{"compound": "the reaction Ru(dmpd)2(g) + 3/2 (CH3)3CNH2(g) → Ru(s) + 37/4 C2H4(g) + 3/2 HCN(g)", "system": "dmpd: 2,4-dimethylpentadienyl", "method": "optB88-vdW//rev-vdW-DF2", "remark": "this method missed its lab check, putting depositions too far uphill", "reaction energy (electronic) [eV]": 8.21, "Gibbs free energy of reaction at 200 °C and 1 bar partial pressure of each gas [eV]": 0.81, "Gibbs free energy of reaction at 300 °C and 1 bar partial pressure of each gas [eV]": -0.57, "Gibbs free energy of reaction at 400 °C and 1 bar partial pressure of each gas [eV]": -1.93}